[r2SCAN+rVV10] Y₄P₂Te [R3̄m, rhombohedral]: field gradient Vzz (P) = 0.58 ×10²¹ V/m², field gradient's asymmetry (P) = 0.00, field gradient Vzz (Te) = 6.64 ×10²¹ V/m², field gradient's asymmetry (Te) = 0.00
[r²SCAN] Zr₆Rh₅Pd [Immm, orthorhombic]: reflectance (450 nm) = 33 %, reflectance (550 nm) = 39 %, reflectance (633 nm) = 55 %, reflectance (650 nm) = 58 %
[r2SCAN+rVV10] C10H11Cl4CuN3 [P-1]: electrons per atom (filled shells, H 1s) = 0.6, band centre from the valence band top (filled shells, H 1s) = -6.47 eV, electrons per atom (filled shells, Cl 3p) = 5.6, band centre from the valence band top (filled shells, Cl 3p) = -1.66 eV
[r2SCAN+rVV10] HoInTe₂ [R3̄m, rhombohedral]: reflectance (450 nm) = 48 %, reflectance (550 nm) = 39 %, reflectance (633 nm) = 36 %, reflectance (650 nm) = 36 %
[r²SCAN] Nb₃SiN [Cmcm, orthorhombic]: states at the Fermi level per eV per atom of its element (Nb 4d) = 0.51, states at the Fermi level per eV per atom of its element (Si 3p) = 0.085, states at the Fermi level per eV per atom of its element (N 2p) = 0.11
[r²SCAN] Y5NS4 [I4/mmm]: permittivity at 633 nm (ε1) = -5.3, permittivity at 633 nm (ε2) = 3.4
[r²SCAN] HfFeRuSi [F4̄3m, cubic]: volume = 13.6 Å³/atom
[r²SCAN] YNiSi [P6̄m2, hexagonal]: mean Bader charge (Y) = 1.76 e, mean Bader charge (Ni) = -1.06 e, mean Bader charge (Si) = -0.70 e
[r²SCAN] Y₅Ru₂Au [I4/mcm, tetragonal]: mean Bader basin volume (Y) = 18.3 Å³, mean Bader basin volume (Ru) = 31.2 Å³, mean Bader basin volume (Au) = 40.3 Å³
[r2SCAN shifted to the HSE06 gap] PrHf₃F₁₅ [R3m, rhombohedral] (remark: 4f levels left out): onset of direct absorption at 1 per μm = 9.24 eV, computed onset above band gap = 0.03 eV, onset of direct absorption at 10 per μm = 9.43 eV, direct absorption at 589 nm = 0.00 per μm, efficiency of an ideal solar cell 0.5 μm thick by direct absorption = 0.0 %
[r²SCAN] Fe₂Co₈Rh [C2/m, monoclinic]: magnetic moment = 1.93 μB/atom
[r²SCAN] NiTeS₂ [R3̄m, rhombohedral]: states at Fermi level with spin-orbit coupling = 0.48 per eV per atom
[r²SCAN] HfVRh₆ [P4/mmm, tetragonal]: resistivity times mean free path along worst axis = 10.8 ×10⁻¹⁶ Ω m²
[r2SCAN+U+rVV10] MoOCl3 [P21/c]: electrons per atom (filled shells, Mo 4d) = 3.8, band centre from the valence band top (filled shells, Mo 4d) = -4.01 eV, electrons per atom (filled shells, O 2p) = 4.3, band centre from the valence band top (filled shells, O 2p) = -3.99 eV, electrons per atom (filled shells, Cl 3p) = 5.3, band centre from the valence band top (filled shells, Cl 3p) = -2.33 eV
[r²SCAN] CuInHfSeS₂ [Cmcm, orthorhombic] (remark: elastically unstable): elastic constant (C11) = 115 GPa, elastic constant (C12) = 20.2 GPa, elastic constant (C13) = 15.6 GPa, elastic constant (C22) = 47.1 GPa, elastic constant (C23) = 17.9 GPa, elastic constant (C33) = 128 GPa
[r²SCAN] Sr₂ScNpS₆ [P2₁/c, monoclinic]: mean Bader charge (Sr) = 1.57 e, mean Bader charge (Sc) = 1.88 e, mean Bader charge (Np) = 2.05 e, mean Bader charge (S) = -1.18 e
[r²SCAN] Fr₂NaAl₃F₁₂ [R3̄m, rhombohedral]: distance to the next valence band = 0.00 eV
[r²SCAN] AcScO2S [P4mm]: mean Bader charge (Sc) = 2.04 e, mean Bader charge (Ac) = 2.18 e, mean Bader charge (O) = -1.41 e, mean Bader charge (S) = -1.40 e
[r²SCAN] Sc₅Rh₆In [Immm, orthorhombic]: unscreened plasma energy of free electrons = 3.24 eV, least unscreened plasma energy over polarisations = 3.07 eV, lowest plasmon = 11.94 eV, plasmonic quality −ε1/ε2 at 633 nm = 0.38, sunlight absorbed by an opaque piece = 43 %, daylight through a 10 nm film = 41 %
[r2SCAN+rVV10] Cs₂Sr₂AsP [P4mm, tetragonal]: formation energy = -0.98 eV/atom
[r2SCAN+U] Sr₂CoGaO₅ [Cmc2₁, orthorhombic]: volume = 13.0 Å³/atom
[r2SCAN+U+rVV10] HfVBr6 [P-31m]: nearest neighbours (Hf–Br) = 2.61 Å, nearest neighbours (V–Br) = 2.63 Å
[r²SCAN] V₄MnSi₃ [I4/mcm, tetragonal]: formation energy = -0.57 eV/atom
[r²SCAN] NiPd₆Au₂ [Fmmm, orthorhombic]: formation energy = -0.03 eV/atom